At the r2SCAN on HSE06 geometries level, Hg on Si's site in 4H-SiC [P63mc] (4H polytype, charge 0, spin 1, on the hexagonal site of Si, about Cs symmetry, nucleus: Si with 4 C at 1.86 to 1.89 Å, 3.8 Å from the atom with the most spin, mean of 2 alike) shows a net unpaired spin inside the atomic Voronoi polyhedron of 0.009 electrons.